* CdSnI<sub>3</sub>Br in Cm, #8: DFT (LDA) (remark: doubtful: it includes the strain energy of another functional's geometry) E<sub>f</sub> -0.89 eV per atom
* covellite CuS: PBE+D4 (remark: doubtful: it includes the strain energy of another functional's geometry) E<sub>f</sub> -0.27 eV per atom [measured: formation enthalpy -53 kJ/mol (hexagonal)]
* SnSb2Te4 in R-3m: PET-OMAD-S (machine-learned potential) (remark: doubtful: it includes the strain energy of another functional's geometry) E<sub>f</sub> -0.17 eV per atom [measured: formation enthalpy -140.4 kJ/mol (298 K, EMF)]
* CdI2-type HfSe<sub>2</sub>: MACE-MPA-0+D3(BJ) (machine-learned potential) E<sub>f</sub> -1.38 eV per atom